Crystal & Space group & Case & Theory & Remark & Surface energy [J/m²] & observed \\
\hline
monoclinic YNbO$_4$ & P2$_1$ & (100) face, 15.3 Å thick film & vdW-DF-C09 & doubtful: it includes the strain energy of another functional's geometry & 1.38 & - \\
wurtzite GaP & P6$_3$mc & (11-20) face, 3.9 Å thick film & GGA-PBEsol & - & 0.66 & GaP (zinc-blende, F-43m): surface energy 1.9 J/m² ((110) face) \\